Sr2MnCoO6 [P4/mmm] (biaxially strained by -2.4% in the (100) plane, cell otherwise fixed) was studied in MACE-MPA-0 (machine-learned potential), where its E_strain equals 11.37 meV per atom and its average in-plane stress (tensile positive) equals -6.918 GPa.
Li4NaF5 [I4/mmm] (strained +1.12% in shear between [001] and [100]) was studied in PBE+D4 (remark: doubtful), where its harmonic mean of the directional hole effective masses equals 2.342 m0.
Within PET-OMat-S (machine-learned potential), In4AsSb2P [Pm] is found to have an E_form of -0.13 eV/atom.
Within GGA-PBEsol, Ge4TeSe3 [R3m] (at 2 GPa) is found to have a lowest optical-branch frequency at the BZ center (negative for an imaginary mode) of 47.35 cm-1.